When the etch step (*CH2)(*O)2SiF + H2O(g) → (*CH2)(*O)SiF(OH) + *OH (H2O breaking the Si-O back bond; CH2 in place of one of the site's O neighbours) on (101) surface of α-cristobalite SiO<sub>2</sub> with a single-silanol density of 4.9 nm⁻² (1.63 nm² cell) is calculated with r2SCAN+rVV10, the Si-O distance at the transition state (a bond that the reaction forms) is 1.77 Å, the O-H distance at the transition state (a bond that the reaction forms) is 1.44 Å, the oxygen–hydrogen separation in the transition state for the bond that breaks is 1.07 angstrom, the silicon–oxygen separation in the transition state for the bond that breaks is 2.14 angstrom and the lower bound on the imaginary frequency of the transition state is 451 1/cm.